Simulation summary

hafnium-doped wurtzite AlN (6.25% of the cation sites) with 2.08% compensating cation vacancies, (0001) film at +2% biaxial strain, one quasi-random Al44Hf3N48 cell / r2SCAN (remark: not checked against measurements) / stiffened longitudinal acoustic velocity along c 9.19 km s⁻¹